Calculated properties

Task: estimate the vdW-DF-cx result for HfZrO$_4$ (space group Pmmn) (+1% biaxial strain in the (001) plane) (remark: doubtful).
Answer: reciprocal of the direction-averaged inverse hole effective mass 1.467 mₑ

Task: estimate the DFT-PBEsol result for Ti$_2$Ni$_2$AlSb (space group R3m) (+1.6% biaxial strain in the (0001) plane) (remark: doubtful).
Answer: reciprocal of the direction-averaged inverse hole effective mass 1.035 mₑ

Task: estimate the DFT (LDA) result for In$_2$AlP$_2$As (space group I$\bar{4}$m2).
Answer: reciprocal of the direction-averaged inverse hole effective mass 0.153 mₑ, Hill-averaged shear modulus G$_H$ 35.40 GPa, E$_{VRH}$ 91.31 GPa, stiffness matrix element C11 128.7 GPa and stiffness matrix element C12 33.84 GPa

Q: What does PBE+D3(BJ) give for HfZrS2Se2 (space group P3m1) (+1.2% biaxial strain in the (0001) plane)?
A: The reciprocal of the direction-averaged inverse hole effective mass is 0.555 mₑ, the strain energy is 2.683 meV per atom and the ⟨σ$_∥$⟩ (tension positive) is 1.667 GPa.

Task: estimate the DFT-PBEsol result for CuPt-type InAlP$_2$ (-3.6% biaxial strain in the (0001) plane).
Answer: reciprocal of the direction-averaged inverse hole effective mass 0.262 mₑ, strain energy 31.11 meV per atom and ⟨σ$_∥$⟩ (tension positive) -6.290 GPa

Task: estimate the DFT-PBEsol result for PbHfO3 (space group I4/m) (+1% biaxial strain in the (001) plane).
Answer: reciprocal of the direction-averaged inverse hole effective mass 1.125 mₑ, strain energy 0.271 meV per atom and ⟨σ$_∥$⟩ (tension positive) 0.555 GPa

Task: estimate the DFT-PBE result for CdZn$_5$S$_4$Se$_2$ (space group P3m1) (+1.6% uniaxial strain along [1-100]).
Answer: reciprocal of the direction-averaged inverse hole effective mass 0.340 mₑ, strain energy 1.173 meV per atom and σ$_{uniaxial}$ (tensile > 0) 1.168 GPa

Q: What does DFT-PBEsol give for CdZn$_3$S$_3$Se (space group Pm)?
A: The reciprocal of the direction-averaged inverse hole effective mass is 0.352 mₑ, the Hill-averaged shear modulus G$_H$ is 26.83 GPa, the E$_{VRH}$ is 71.36 GPa, the Poisson's ratio (Hill) is 0.330 and the polycrystalline longitudinal sound velocity is 4.735 km/s.

Q: What does DFT (LDA) give for bixbyite In2O3 (space group Ia-3) (remark: doubtful)?
A: The reciprocal of the direction-averaged inverse hole effective mass is 7.996 mₑ.

Q: What does DFT-PBEsol give for MgZn$_5$Se$_3$Te$_3$ (space group P3m1)?
A: The reciprocal of the direction-averaged inverse hole effective mass is 0.279 mₑ, the Hill-averaged shear modulus G$_H$ is 20.87 GPa, the E$_{VRH}$ is 55.26 GPa, the stiffness matrix element C11 is 82.39 GPa and the stiffness matrix element C12 is 38.38 GPa.

Q: What does DFT-PBE give for rock-salt ZnO?
A: The reciprocal of the direction-averaged inverse hole effective mass is 0.788 mₑ.
Measurements on ZnO (wurtzite, P63mc) find a hole mass of 0.59 m_e (single value).

Q: What does GLLB-SC give for Cd4BeZnSe2Te4 (space group P3m1)?
A: The reciprocal of the direction-averaged inverse hole effective mass is 0.279 mₑ.

Task: estimate the DFT-PBE result for MgSn5O6 (space group P4mm).
Answer: reciprocal of the direction-averaged inverse hole effective mass 1.244 mₑ

Q: What does DFT-PBEsol give for YAl$_3$N$_4$ (space group C2/m)?
A: The reciprocal of the direction-averaged inverse hole effective mass is 0.520 mₑ.

Task: estimate the DFT-r2SCAN result for Pb$_2$HfTiO$_6$ (space group Pmm2) (remark: doubtful).
Answer: reciprocal of the direction-averaged inverse hole effective mass 0.563 mₑ

Q: What does DFT-PBE give for Al$_5$InAsSb$_5$ (space group Cm)?
A: The reciprocal of the direction-averaged inverse hole effective mass is 0.129 mₑ.